compound & space group & case & method & remark & result \\
\hline
4H-SiC & P63mc & Si on C's site next to Si on C's site, 4H polytype, charge +1, spin 1/2, on the hexagonal site of C and the hexagonal site of C, about Cs symmetry, nucleus: Si with 4 C at 1.85 to 1.90 Å, 3.72 Å from the atom with the most spin, mean of 2 alike & HSE06 & - & net spin on the atom (in its Voronoi cell) 0.005 electrons; net s spin on the atom (in its PAW sphere) 0.001 electrons; net p spin on the atom (in its PAW sphere) 0.002 electrons; net d spin on the atom (in its PAW sphere) 0.002 electrons \\
TiSi & Pnma, No. 62 & randomly distributed Si vacancies, defect site fraction 6.2/100 overall, 12% on Si sites, spin-polarized with FM initial guess & r2SCAN on PBEsol geometries & this functional tends to overestimate metals' moments; relaxed without spin & density of states at the Fermi level 0.58 states/(eV atom) \\
tetragonal SrTiO3 & I4/mcm & Ni on Ti's site, net spin 1 μB at charge -1 and 2 μB at charge -2 & r2SCAN + one-dimensional multiphonon theory with HSE06 coupling & one charge is never the lowest (negative U); depends on the cell's size; may include a distortion of the host itself; depends on where the coupling is taken; such values missed their lab check badly, and real capture can be far faster & direct multiphonon capture cross-section at 300 K (electron capture at charge -1) 3.4e-16 cm² \\
($\bar{1}$11)-oriented monoclinic ZrO$_{2}$ after surface hydroxylation (4.5 × 10¹⁴ OH/cm² in bridging sites) & - & Zn atom (bonded to 2 C, and to 2 O of the surface) of intact adsorbed ZnEt2, coverage = 0.75/nm2 & r2SCAN ΔSCF on r2SCAN+rVV10 geometries & not checked against measurements; a bond of the surface opens & core-level Zn 2p3/2 binding-energy shift (relative to Zn bonded to 2 C in gaseous ZnEt2) -2.81 eV; initial-state part of the Zn 2p3/2 shift (relative to Zn bonded to 2 C in gaseous ZnEt2) -1.45 eV; final-state (screening) part of the Zn 2p3/2 shift (relative to Zn bonded to 2 C in gaseous ZnEt2) -1.36 eV \\
second transition state in the aqueous cleavage of the Si-N bond of Si(NH$_{2}$)(OH)$_{2}$-N(SiH$_{3}$)$_{2}$ (a silicon nitride cluster model) by H$_{3}$PO$_{4}$ with H$_{3}$O⁺ & - & 3 further explicit waters, etchant at 1 mol/L, its parts already together, associative path; at this point: 2 H transfers & ωB97M-V/SMD//B3LYP-D4 & - & Si-N Wiberg bond order (bond to the leaving group) 0.56; intrinsic atomic orbital charge on the central Si 1.81 e; intrinsic atomic orbital charge on the leaving N -1.27 e \\
Ni impurity at the (11$\bar{2}$3) symmetric tilt boundary with [1$\bar{1}$00] tilt axis in hexagonal close-packed Ru & - & solute on the Ru site 3.1 Å away from the interface plane, boundary area of 0.83 nm² per solute atom & r2SCAN & this method missed its lab check & segregation energy from a substitutional site in bulk Ru (negative if bound) -0.20 eV \\
dimerized silicon (100)-(2×1) whose dimers each carry one hydrogen atom and one OH group, the latter always on the same side of the row & - & reaction O-H* + O-Zr(C5H5)(NMe2)2* → (O)2Zr(C5H5)(NMe2)* + HNMe2 (later ligand exchange; following O-H* + ZrCp(NMe2)3 → O-Zr(C5H5)(NMe2)2* + HNMe2; the grafted Zr is bonded to one O of the surface), cell area 1.18 nm² & HSE06-D3(BJ)//r2SCAN+rVV10 with a ωB97M-V cluster correction & r2SCAN+rVV10 missed its lab check on barriers; may be largely strain & activation barrier 0.33 eV; reverse barrier (from the adsorbed products) 1.00 eV; overall barrier (largest rise from any state to a later one, desorption included) 0.62 eV \\
β-Si$_{3}$N$_{4}$ & - & Si$_{\mathrm{N}}$-H$_{\mathrm{i}}$ complex, 3-fold Si-coordinated N site, mean distance 1.74 Å, total magnetic moment 0 μB for q = 0 and 1 μB for q = -1 & DD-r2SCAN & one charge is never the lowest (negative U); such values missed their lab check & vertical emission energy if radiative (electron capture at charge 0) 0.21 eV; vertical photoionization energy (electron release from charge -1) 3.15 eV; vertical emission energy if radiative (hole capture at charge -1) 3.80 eV; vertical photoionization energy (hole release from charge 0) 6.75 eV \\